| formula | space group | method | volume [Å³ per atom] |
|---|---|---|---|
| Zr5TaIr2 | P-4m2 | DFT (PBEsol) | 19 |
| Ag$_{2}$GaAlSe$_{4}$ | I$\bar{4}$2m, No. 121 | DFT (r2SCAN) | 25 |
| ZrMoSeTe$_{3}$ | P3m1, No. 156 | rVV10 | 28 |
| Hg$_{2}$SnGeP$_{4}$ | I$\bar{4}$, No. 82 | DFT (r2SCAN) | 24 |